First-principles data

At the DFT (r2SCAN) level, L12 Mn3Rh (space group Pm-3m) shows a color coordinate L* of 81, a CIELAB a* (+ red, − green) of -1, a colour coordinate b* of 2 and a metric chroma C*ab of 2.
According to DFT (r2SCAN), Ag4BrF3 (space group Cmmm) has a color coordinate L* of 50, a CIELAB a* (+ red, − green) of -3, a colour coordinate b* of -1 and a metric chroma C*ab of 3.
According to DFT (r2SCAN), Pd6SbAs2 (space group C2/m) has a color coordinate L* of 81, a CIELAB a* (+ red, − green) of 0.00, a colour coordinate b* of 4 and a metric chroma C*ab of 4.
At the DFT (r2SCAN) level, Mg14InBi (space group P-6m2) shows a color coordinate L* of 94, a CIELAB a* (+ red, − green) of 0.00, a colour coordinate b* of 0.00 and a metric chroma C*ab of 0.00.
According to DFT (r2SCAN), Pb2OsO6 (space group P21/c) has a color coordinate L* of 65, a CIELAB a* (+ red, − green) of 3, a colour coordinate b* of 7 and a metric chroma C*ab of 7.
According to DFT (r2SCAN), BaMg6Sn2 (space group P4/mmm) has a color coordinate L* of 86, a CIELAB a* (+ red, − green) of -1, a colour coordinate b* of 2 and a metric chroma C*ab of 2.
At the DFT (r2SCAN) level, TaRh9Sn2 (space group P4/mmm) shows a color coordinate L* of 83, a CIELAB a* (+ red, − green) of 0.00, a colour coordinate b* of 0.00 and a metric chroma C*ab of 0.00.
According to DFT (r2SCAN), Ca2AuAl7 (space group P4mm) has a color coordinate L* of 83, a CIELAB a* (+ red, − green) of 0.00, a colour coordinate b* of -1 and a metric chroma C*ab of 1.
At the DFT (r2SCAN) level, YMnPt6 (space group P4/mmm) shows a color coordinate L* of 80, a CIELAB a* (+ red, − green) of -1, a colour coordinate b* of -5 and a metric chroma C*ab of 5.
According to DFT (r2SCAN), TiIrGe (space group P-62c) has a color coordinate L* of 78, a CIELAB a* (+ red, − green) of 3, a colour coordinate b* of -1 and a metric chroma C*ab of 3.
According to DFT (r2SCAN), Zr2WAl3 (space group R-3m) has a color coordinate L* of 75, a CIELAB a* (+ red, − green) of 5, a colour coordinate b* of 0.00 and a metric chroma C*ab of 5.
According to DFT (r2SCAN), Y2CSb (space group P63/mmc) has a color coordinate L* of 76, a CIELAB a* (+ red, − green) of -4, a colour coordinate b* of 4 and a metric chroma C*ab of 6.